Calculated properties

## Hf2MnRh (P4/mmm), -1.6% uniaxial strain along [110]
r²SCAN results
remark: without LO-TO splitting
maximum zone-center phonon frequency (no LO-TO splitting): 247 1/cm